| formula | symmetry | method | average Bader volume per Rb atom [Å^3] | average Bader volume per Te atom [Å^3] | average Bader volume per S atom [Å^3] |
|---|---|---|---|---|---|
| ordered RbTe0.5S1.5 | P2_1/c | r2SCAN+rVV10 | 29.3 | 29.9 | 38.6 |